galena (lead sulphide), Mn incorporated on the Pb sublattice, with the pure elements as reservoirs | rev-vdW-DF2 with HSE06 band edges (remark: not checked against measurements) | formation energy for E_F in the middle of the band gap 0.35 eV | lowest-formation-energy charge state at midgap 0.00 e
rocksalt lead monoselenide, Pt incorporated on the Pb sublattice, with the pure elements as reservoirs | HSE06 (remark: a hybrid suits this metal reservoir poorly; not checked against measurements) | formation energy for E_F in the middle of the band gap 1.73 eV | lowest-formation-energy charge state at midgap 0.00 e | formation energy in the 0 charge state with the Fermi level at the valence band maximum 1.73 eV
rhombohedral bismuth triselenide, Fe incorporated on the Bi sublattice, with the pure elements as reservoirs | HSE06 (remark: a hybrid suits this metal reservoir poorly; not checked against measurements) | formation energy for E_F in the middle of the band gap -0.12 eV | lowest-formation-energy charge state at midgap -1 e | formation energy in the 0 charge state with the Fermi level at the valence band maximum 0.06 eV | formation energy in the -1 charge state with the Fermi level at the valence band maximum 0.30 eV
inverse spinel dizinc stannate [P4_122, no. 91], Mg incorporated on the Sn sublattice, with the pure elements as reservoirs | rev-vdW-DF2 with HSE06 band edges (remark: not checked against measurements) | formation energy for E_F in the middle of the band gap 0.88 eV | lowest-formation-energy charge state at midgap -1 e
luzonite Ga3AlAs4 [P-43m, no. 215], Sc incorporated on the Al sublattice, an ordered alloy, with the pure elements as reservoirs | rev-vdW-DF2 with HSE06 band edges (remark: not checked against measurements) | formation energy for E_F in the middle of the band gap -0.04 eV | lowest-formation-energy charge state at midgap 0.00 e
MgZn3Se4 [P-43m, no. 215], Pd interstitial, an ordered alloy, with the pure elements as reservoirs | rev-vdW-DF2 with HSE06 band edges (remark: a lower state may be missing; not checked against measurements) | formation energy for E_F in the middle of the band gap 1.33 eV | lowest-formation-energy charge state at midgap 0.00 e
rhombohedral lanthanum aluminum oxide [R-3c, no. 167], B incorporated on the O sublattice, with the pure elements as reservoirs | HSE06 (remark: an unsure finite-size correction; not checked against measurements) | formation energy for E_F in the middle of the band gap 6.98 eV | lowest-formation-energy charge state at midgap 5 e | formation energy in the +5 charge state with the Fermi level at the valence band maximum -6.72 eV
bixbyite dysprosium(III) oxide, Ce incorporated on the Dy sublattice, on the 8a site with 6 O neighbours at a mean 2.28 Å, with the pure elements as reservoirs | HSE06 (remark: a hybrid suits this metal reservoir poorly; the guest's 4f shell is frozen; not checked against measurements) | formation energy for E_F in the middle of the band gap -0.81 eV | lowest-formation-energy charge state at midgap 1 e | formation energy in the +1 charge state with the Fermi level at the valence band maximum -3.54 eV | formation energy in the 0 charge state with the Fermi level at the valence band maximum -0.34 eV | formation energy in the -1 charge state with the Fermi level at the valence band maximum 5.03 eV